DFT results

1. AlGa2AsSe3 (Cm, no. 8), (010) slab, d_slab = 3.9 Å: hybrid DFT (HSE06) surface energy σ 0.3 J/m^2
2. cesium copper tribromide (I4/mmm, no. 139), (100) slab, d_slab = 7.3 Å: DFT (PBEsol) surface energy σ 0.1 J/m^2
3. Zn4NiZr5 (P4/mmm, no. 123), (101) slab, d_slab = 9.6 Å: DFT (r2SCAN) surface energy σ 1.9 J/m^2
4. AuCu4 (I4/m), (110) surface, 8.3 Å film: PET-OMat-S (machine-learned potential) surface energy σ 1.5 J/m^2 [measured: Cu0.8Au0.2 (alloy): mean surface energy = 1.16 J/m² (1123 K)]
5. Ru4MoHf5 (P4/mmm, no. 123), (101) slab, d_slab = 12.6 Å: PET-OMAD-S (machine-learned potential) surface energy σ 2.8 J/m^2
6. Pt4Rh (I4/m, no. 87), (110) slab, d_slab = 8.7 Å: DFT (PBEsol) surface energy σ 2.4 J/m^2
7. Al4Cu2Ti3 (C2/m, no. 12), (001) slab, d_slab = 20.3 Å: PET-MAD-S 1.6 (machine-learned potential) surface energy σ 1.8 J/m^2
8. MoZr5 (P4/mmm, no. 123), (110) slab, d_slab = 4.7 Å: hybrid DFT (HSE06) (remark: doubtful: it includes the strain energy of another functional's geometry) surface energy σ 1.5 J/m^2
9. NiBa2F6 (P-3m1, no. 164), (0001) slab, d_slab = 9.0 Å: PET-OMat-S (machine-learned potential) surface energy σ 0.4 J/m^2
10. cerium disulfide (P4/nmm, no. 129), (100) slab, d_slab = 12.0 Å: BEEF-vdW (remark: doubtful: it includes the strain energy of another functional's geometry) surface energy σ 0.3 J/m^2
11. Cs5H4Br (C2/m, no. 12), (110) slab, d_slab = 13.0 Å: DFT (PBEsol) surface energy σ 0.2 J/m^2
12. Mg2Au3Bi (P4/mmm), (110) surface, 9.4 Å film: PET-OMat-S (machine-learned potential) surface energy σ 0.6 J/m^2